First-principles data

Pmn21 Te2SO7(110) on P-3m1 AgScSe2(10-12)
functional: r2SCAN+rVV10 with HSE06 band edges
VBO (Te<sub>2</sub>SO<sub>7</sub> − AgScSe<sub>2</sub>): -2.76 eV
CBO (Te<sub>2</sub>SO<sub>7</sub> − AgScSe<sub>2</sub>): 0.710 eV

chalcopyrite CuBS<sub>2</sub>(103) covered by trigonal SrMg<sub>2</sub>Bi<sub>2</sub>(10-11)
functional: r2SCAN+rVV10 with HSE06 band edges
VBO (SrMg<sub>2</sub>Bi<sub>2</sub> − CuBS<sub>2</sub>): 1.81 eV
CBO (SrMg<sub>2</sub>Bi<sub>2</sub> − CuBS<sub>2</sub>): -0.359 eV

cubic BaSnO<sub>3</sub>(100) covered by hexagonal BaAgSb(10-10)
functional: r2SCAN+rVV10 with HSE06 band edges
VBO (BaAgSb − BaSnO<sub>3</sub>): 3.28 eV
CBO (BaAgSb − BaSnO<sub>3</sub>): 1.05 eV

cubic BaO(100) covered by low-BaSi<sub>2</sub>O<sub>5</sub>(100)
functional: r2SCAN+rVV10 with HSE06 band edges
VBO (BaSi<sub>2</sub>O<sub>5</sub> − BaO): -2.22 eV
CBO (BaSi<sub>2</sub>O<sub>5</sub> − BaO): 1.24 eV